Simulation summary

Ag/Al(110) (single adatom) | r2SCAN+rVV10 | distance to the nearest Al atom (at its lowest site) 2.60 Å | height above the clean surface's outermost atom (at its lowest site) 1.12 Å | Bader charge (at its lowest site) -1.26 e | magnitude of its Hirshfeld spin moment (at its lowest site) 0.00 μB